* ordered W0.5Mo0.5S2, free-standing 2D crystal, uniaxial ΔL/L0 = +0.75% along the in-plane direction orthogonal to a shortest lattice vector: GGA-PBEsol electron band mass 0.40 m_e
* ordered Mo0.5W0.5N in P-6m2, no. 187, P-6m2 atomic arrangement with 12% mixed pairs: GGA-PBE N(E) within ~0.4 eV of EF 0.460 states/eV per atom
* ordered Ba0.5Sr0.5TiO3 in Amm2, no. 38: MACE-MPA-0 (machine-learned potential) cell volume per atom 12.9 Å3/atom
* GeSi5N8 in Pm, +2.25% biaxial strain in the (001) plane, other dimensions held: MACE-MPA-0+D3(BJ) (machine-learned potential) strain energy per atom 17.83 meV/atom, mean biaxial stress (tension positive) 11.20 GPa
* NaLaSn2O6 in I-42m, no. 121: GGA-PBEsol (remark: doubtful) hole eff. mass (directional harmonic avg.) 1.530 m_e
* HfSnSe2Te2, sheet, +1.2% biaxial strain in its plane: GGA-PBE calculated band gap Eg 0.00 eV
* Mo3TaS8 in P-6m2, no. 187, at the lattice parameters of Mo3VS8: PBE+D3(BJ) (remark: doubtful) N(E) within ~0.4 eV of EF 0.174 states/eV per atom
* InGaZnO4 (IGZO) in R3m, no. 160, (0001)-plane biaxial strain: -1.2%: GGA-PBEsol (remark: doubtful) direction-averaged optical dielectric constant 4.545, n_avg (long-wavelength limit, mean over directions) 2.132 [observed: unstrained InGaZnO4 (phase not stated): electronic permittivity = 3.6]
* fluorite-type CoSi2 in Fm-3m, -2.25% biaxial strain in the (110) plane, other dimensions held: GGA-PBE N(E) within ~0.2 eV of EF 0.324 states/eV per atom, average electron speed at the Fermi level 7.685 10⁵ m/s
* Al4Br7 in R-3m, no. 166: DFT-LDA calculated band gap Eg 2.38 eV
* Pb2BiTaO6 in Pmm2, no. 25, under 1.5 GPa: rev-vdW-DF2 electron band mass 0.51 m_e
* ordered Sc0.5Al0.5N in P4/mmm, no. 123: AM05 (remark: without LO-TO splitting) top zone-centre optical mode 635 cm^-1
* ordered In1.5Ga0.5S3 in R3, no. 146, (0001)-plane biaxial strain: -3%: DFT-LDA (remark: doubtful: the gap is so narrow that the bands may be inverted) electron band mass 0.06 m_e
* Cd2Hg5Se7 in R3m, no. 160: GGA-PBEsol calculated band gap Eg 0.00 eV
* L10 MnIr in P4/mmm, no. 123: GGA-PBE N(E) within ~0.4 eV of EF 1.047 states/eV per atom, maximum spin magnetic moment on a single atom 2.377 μB
* ZrPtSe2Te2, sheet, +1.5% biaxial strain in its plane: r²SCAN mean NN distance 2.628 Å, thickness between the outermost atoms 3.361 Å, shortest Se nearest-neighbour distance 2.558 Å, first-shell Se bond distance (max.) 2.676 Å